r2SCAN+rVV10 run on single Mn adatom on 1.5% biaxially tensile-strained W(110) finished: minimum adatom–W distance in the ground-state adsorption geometry = 2.60 Å, adatom z coordinate at its ground-state site, with the clean surface's topmost atom at z = 0 = 2.02 Å, q_Bader at the most stable adsorption site = 0.28 e, magnitude of the adatom's Hirshfeld magnetic moment (spin only) at the lowest-energy site = 4.29 Bohr magnetons